DFT results

| Crystal | Space group | Case | Functional | Remark | Result |
|---|---|---|---|---|---|
| Ti2SiAs3 | P-4m2 | neutral Si vacancy (V(Si)), 24-atom supercell, elemental reference states | SevenNet-l3i5 (machine-learned potential) | - | formation energy 0.0 eV |
| KBiO2(100) | C2/c | film 12.8 angstroms in thickness | r²SCAN | - | surface energy 0.5 J/m2 |
| TaAu5 | Amm2 | Hf on the Ta site (Hf(Ta)), sublattice concentration 1/6 | HSE06 | - | substitution energy -1.4 eV |
| TiSn4S2Se8 | P3m1 | neutral S antisite on the Se site (S(Se)) (site 4 of 8), 45-atom supercell, elemental reference states | SCAN+rVV10 | doubtful: it includes the strain energy of another functional's geometry | formation energy -0.3 eV |
| CaMgS2 | Cmcm | (001) surface, 16.4 Å film | PBEsol+D3(BJ) | - | electron affinity 2.1 eV |
| AuSnSb | P213 | Se on the Sb site (Se(Sb)), sublattice concentration 1/8 | r²SCAN+SOC | doubtful: it includes the strain energy of another functional's geometry | substitution energy -0.3 eV |
| SrAuBiSe3(110) | P21/m | film 10.8 angstroms in thickness | LDA | - | electron affinity 4.1 eV |
| PdAuAg6 | P-6m2 | neutral Ag vacancy (site 2 of 2), 24-atom cell, from the pure elements | r²SCAN+SOC | doubtful: it includes the strain energy of another functional's geometry | formation energy 1.0 eV |
| NbRhPtZn | I-4m2 | neutral Rh antisite on the Zn site (Rh(Zn)), 32-atom supercell, elemental reference states | r²SCAN | - | formation energy -0.2 eV |
| In6P5As | Pmm2 | Ru substituting for In (site 4 of 4), 1 in 12 | r²SCAN+D3(BJ)-ATM | doubtful: the moment doesn't fit the electron count, so bands are partly filled on this k-mesh | net spin moment of the cell 0.889 μB; largest spin moment on one atom 0.426 μB |
| YSc2InN4(110) | Imma | film 9.2 angstroms in thickness | HSE06 | - | calculated smallest direct gap 2.281 eV |
| Ca3PtAl3Sn2(10-10) | P-62m | film 18.8 angstroms in thickness | HSE06 | - | density of states within about 0.2 eV of the Fermi level 0.362 states/eV per atom |